DFT results

tetragonal Ti5Se4 (I4/m), Li atom occupying a Ti lattice site (12-fold site), 4% Li by DFT (r2SCAN) -> mean density of states in a window of roughly ±0.4 eV centred on E_F 0.723 states/eV per atom
hexagonal Al6NiCo3W6 (P-6) by DFT (r2SCAN) -> mean density of states in a window of roughly ±0.4 eV centred on E_F 0.702 states/eV per atom, W3Co2Al3–W3Ni2Al3 mixing energy (P-62m endmembers as reference) -0.406 meV/atom
Ta2WAlC2 (P3m1), Zr substituting for Ta (site 3 of 4), 1 in 16 by DFT (r2SCAN) (remark: doubtful: the cells may differ in a second way, such as a distortion that only some of them made, so their differences needn't come from the stated change) -> mean density of states in a window of roughly ±0.4 eV centred on E_F 0.323 states/eV per atom
trigonal AuTi6As2 (P31m), neutral As monovacancy, 27-atom cell by hybrid DFT (HSE06) -> mean density of states in a window of roughly ±0.4 eV centred on E_F 0.665 states/eV per atom
NbMoSe3Te (P-3m1) by rVV10 -> mean density of states in a window of roughly ±0.4 eV centred on E_F 0.479 states/eV per atom
hexagonal NiTiSi (P-62m) by r2SCAN+SOC -> mean density of states in a window of roughly ±0.4 eV centred on E_F 0.591 states/eV per atom
tetragonal Pd9PtNb2 (P4/mmm), Au atom occupying a Pd lattice site (site 3 of 4), 1 in 18 by AM05 -> mean density of states in a window of roughly ±0.4 eV centred on E_F 0.624 states/eV per atom
cubic InPd7 (Fm-3m), Ag atom occupying an In lattice site, 1 in 4 by r2SCAN-L -> mean density of states in a window of roughly ±0.4 eV centred on E_F 1.229 states/eV per atom
orthorhombic Ni3PtCoFeV2 (Imm2) by vdW-DF2 -> mean density of states in a window of roughly ±0.4 eV centred on E_F 1.026 states/eV per atom, spin polarisation of the electronic states near the Fermi level -16.73 %, largest on-site spin moment 2.598 μB
tetragonal ZnAgHf (P4/nmm) by DFT (PBEsol) -> mean density of states in a window of roughly ±0.4 eV centred on E_F 0.546 states/eV per atom
hexagonal AlB2 (P6/mmm), Cr atom occupying an Al lattice site, 12.5% Cr by DFT-LDA -> mean density of states in a window of roughly ±0.4 eV centred on E_F 0.203 states/eV per atom, spin polarisation of the electronic states near the Fermi level -1.02 %
cubic FeBaO3 (Pm-3m), vanadium atom occupying a Fe lattice site, 1 in 7 by DFT (r2SCAN) -> mean density of states in a window of roughly ±0.4 eV centred on E_F 0.141 states/eV per atom, spin polarisation of the electronic states near the Fermi level 40.52 %, net spin magnetic moment per cell 24.99 μB, largest on-site spin moment 3.491 μB
Sc2InHf2N5 (C2/m), neutral O interstitial, 30-atom cell by hybrid DFT (HSE06) -> mean density of states in a window of roughly ±0.4 eV centred on E_F 0.165 states/eV per atom
cubic Pd13Te3 (Fd-3m) by HISS -> mean density of states in a window of roughly ±0.4 eV centred on E_F 0.402 states/eV per atom
Fe2Pt9Zn (P4/mmm) by DFT (r2SCAN) -> mean density of states in a window of roughly ±0.4 eV centred on E_F 0.681 states/eV per atom, spin polarisation of the electronic states near the Fermi level -3.66 %, largest on-site spin moment 3.584 μB
trigonal ZrHfSe2Te2 (P-3m1), neutral Hf antisite on the Zr site, 48-atom cell by rVV10 -> mean density of states in a window of roughly ±0.4 eV centred on E_F 0.237 states/eV per atom
AlTi3C2 MAX phase, Pt atom occupying an Al lattice site, 1 in 8 by optB88-vdW -> mean density of states in a window of roughly ±0.4 eV centred on E_F 0.387 states/eV per atom
Ta5Ga2C3 (R-3m) by OFR2 -> mean density of states in a window of roughly ±0.4 eV centred on E_F 0.277 states/eV per atom
Rh5Te8 (P-3m1), P substituting for Te (3-fold site), 1 in 16 by DFT (PBEsol) -> mean density of states in a window of roughly ±0.4 eV centred on E_F 0.565 states/eV per atom
hexagonal Ni3Nb2Si (P6_3/mmc) by vdW-DF3-opt2 -> mean density of states in a window of roughly ±0.4 eV centred on E_F 1.274 states/eV per atom
trigonal TiZr2S2Se4 (P3m1), neutral F interstitial defect, 36-atom cell by rVV10 -> mean density of states in a window of roughly ±0.4 eV centred on E_F 0.194 states/eV per atom
SnSi5C4Ge2 (Pmm2) by DFT (PBEsol) -> mean density of states in a window of roughly ±0.4 eV centred on E_F 0.153 states/eV per atom
rhombohedral NbTi3ZrN5 (R3m) by GAM -> mean density of states in a window of roughly ±0.4 eV centred on E_F 0.436 states/eV per atom
trigonal W3Nb2TaC3 (P3m1), neutral W monovacancy (site 1 of 3), 36-atom cell by SG4 -> mean density of states in a window of roughly ±0.4 eV centred on E_F 0.399 states/eV per atom
WGe2 (I4/mmm) by HISS -> mean density of states in a window of roughly ±0.4 eV centred on E_F 0.137 states/eV per atom
trigonal W6Ta6S12SbTe11 (P31m) by r2SCAN+D3(BJ) -> mean density of states in a window of roughly ±0.4 eV centred on E_F 0.478 states/eV per atom
tetragonal SnCuAg2Te4 (I-42m) by DFT (r2SCAN) -> mean density of states in a window of roughly ±0.4 eV centred on E_F 0.448 states/eV per atom
monoclinic Ti4LaCa3O12 (Pm), N atom occupying an O lattice site (site 4 of 8), 1 in 24 by DFT (PBEsol) -> mean density of states in a window of roughly ±0.4 eV centred on E_F 0.160 states/eV per atom
monoclinic CuLa2Si2 (C2/m), Sb atom occupying a Si lattice site (3-fold site), 1 in 12 by v2-sregTM -> mean density of states in a window of roughly ±0.4 eV centred on E_F 0.615 states/eV per atom
Au2SnSb2 (R-3m) by WC -> mean density of states in a window of roughly ±0.4 eV centred on E_F 0.488 states/eV per atom
cubic CrS2 (Pa-3), Cl atom occupying a S lattice site, 6.25% Cl by DFT-LDA -> mean density of states in a window of roughly ±0.4 eV centred on E_F 0.466 states/eV per atom, spin polarisation of the electronic states near the Fermi level -35.10 %, net spin magnetic moment per cell 17 μB, largest on-site spin moment 2.419 μB
Ni3Sn-type InTi3, Sn atom occupying an In lattice site, 1 in 6 by MS-B86bl -> mean density of states in a window of roughly ±0.4 eV centred on E_F 1.121 states/eV per atom